DFT results

Al5GaN6 [Cm, #8] by PBE -> lattice parameter a 11.49 Å, b lattice parameter 3.143 Å, length of lattice vector c 7.431 Å
CdHgS3Zn [P3m1, #156], Mn replacing Zn (Mn_Zn), ε_biaxial = +2%, strain plane (0001) in the ordered-cell basis, doping level 1/4 by PET-OMat-S (machine-learned potential) -> ΔE_sub 0.30 eV